DFT results

Task: estimate the BEEF-vdW result for the (100) surface of LaRuNiAs2 in P4/nmm (6.4 Å film).
Answer: density of states within about 0.2 eV of the Fermi level 0.767 states/eV per atom

Task: estimate the DFT-LDA result for Ir3RhCo4 in R3m.
Answer: net magnetic moment 0.81 μB/atom

Q: What does DFT (PBEsol) give for a neutral Ge vacancy in CuMn₂Ge in No. 123 (supercell of 32 atoms) (remark: doubtful)?
A: The net spin moment of the cell is 42.12 μB.

Q: What does DFT (PBEsol) give for a (001)-oriented slab of Al₂Cu₃Au₂ (about 13 Å thick, orientation given in the ordered crystal's axes, with indium in place of the outermost aluminum)?
A: The mean distance to the nearest neighbour is 2.607 Å, the height between the outermost atoms is 12.04 Å and the distance from a replaced site to the nearest atom of the rest of the film is 2.779 Å.

Task: estimate the r2SCAN meta-GGA result for a neutral Al-on-Pt antisite in Al₂PdPt₂Zr₃Mg in No. 8 (supercell of 27 atoms).
Answer: mean outward shift of the defect site's first shell of neighbours 0.065 Å and largest shift of a host atom 0.205 Å

Q: What does DFT (PBEsol) give for a neutral Mg vacancy (next to 1 Se and 3 Te) in Cd₂Mg₂SeTe₃ in No. 5 (supercell of 32 atoms) (remark: doubtful: the moment doesn't fit the electron count, so bands are partly filled on this k-mesh)?
A: The net spin moment of the cell is 0.613 μB and the largest spin moment on one atom is 0.098 μB.

Q: What does HISS give for the (10-10) facet of AuNa₂Rb₃Sb₂ in No. 166 (thickness t = 8.3 Å)?
A: The work function is 2.64 eV.

Q: What does r2SCAN meta-GGA give for NbCoGe in F-43m?
A: The lattice constant a is 5.670 Å.

Q: What does HSE06 hybrid DFT give for the (11-20) facet of ReAcMgO₆ in No. 149 (thickness t = 7.9 Å)?
A: The calculated smallest direct gap is 2.243 eV.

Task: estimate the HSE12s result for Au₄MgBa₂Ge₃ in No. 115.
Answer: density of states within about 0.4 eV of the Fermi level 0.370 states/eV per atom

Task: estimate the r2SCAN meta-GGA result for a neutral Mo-on-Al antisite in Al₂Mo₅W in No. 115 (supercell of 32 atoms).
Answer: density of states within about 0.4 eV of the Fermi level 0.498 states/eV per atom

Task: estimate the HSE06 hybrid DFT result for CeSeH in P63/mmc.
Answer: largest spin moment on one atom 0.912 μB

Task: estimate the DFT (PBEsol) result for a neutral Lu-on-Ir antisite in Lu2Ir2O7 in Fd-3m (44-atom cell).
Answer: density of states within about 0.4 eV of the Fermi level 0.431 states/eV per atom

Task: estimate the DFT-LDA result for Ti₅C₂N₃ in No. 71 (remark: doubtful: it includes the strain energy of another functional's geometry).
Answer: formation energy -1.69 eV/atom

Q: What does DFT (PBEsol) give for the (0001) facet of Rh₃Ta in No. 194 (thickness t = 6.6 Å)?
A: The work function is 5.11 eV.

Task: estimate the r2SCAN meta-GGA result for Ag substituting for Mg (site 2 of 2) in Ba5CaMg4 in P4/mmm (1 in 16).
Answer: substitution energy -0.20 eV